We ran PBE on GaAlTeO6 (space group No. 113) and found that its lowest optical phonon at the zone centre (negative if imaginary) is 126.3 cm⁻¹. We ran PET-OMAD-S (machine-learned potential) on TiVSi4 (space group F222) and found that its lowest optical phonon at the zone centre (negative if imaginary) is 184.5 cm⁻¹. When Hf2SnS6 (space group No. 12) is calculated with PET-OMAD-S+D3(BJ) (machine-learned potential), the lowest optical phonon at the zone centre (negative if imaginary) is 53.79 cm⁻¹. When Zn5S4Se (space group R3m) is calculated with Stillinger-Weber (force field), the lowest optical phonon at the zone centre (negative if imaginary) is 46.83 cm⁻¹. We ran MACE-MPA-0 (machine-learned potential) on Co2PdNi2 (space group No. 107) and found that its lowest optical phonon at the zone centre (negative if imaginary) is 104.7 cm⁻¹. When BiSbSeTe2 (space group No. 160) is calculated with PET-MAD-S 1.6+D3(BJ) (machine-learned potential), the lowest optical phonon at the zone centre (negative if imaginary) is 40.18 cm⁻¹. We ran MACE-MPA-0 (machine-learned potential) on CdGePAs (space group No. 160) and found that its lowest optical phonon at the zone centre (negative if imaginary) is 43.61 cm⁻¹. When MnCoNi2 (space group No. 47) is calculated with SevenNet-0 (machine-learned potential) (remark: not the ground state), the lowest optical phonon at the zone centre (negative if imaginary) is 95.96 cm⁻¹. When MnFeAl2Sn2 (space group No. 115) is calculated with PET-OMat-S (machine-learned potential), the lowest optical phonon at the zone centre (negative if imaginary) is 91.11 cm⁻¹. When half-Heusler TiNiSi is calculated with MACE-MPA-0 (machine-learned potential), the lowest optical phonon at the zone centre (negative if imaginary) is 235.9 cm⁻¹. We ran MACE-MPA-0 (machine-learned potential) on BiSi2NbO8 (space group I-4m2) and found that its lowest optical phonon at the zone centre (negative if imaginary) is 115.4 cm⁻¹. We ran PET-OMAD-S (machine-learned potential) on Ir4Cd (space group No. 166) and found that its lowest optical phonon at the zone centre (negative if imaginary) is 64.15 cm⁻¹.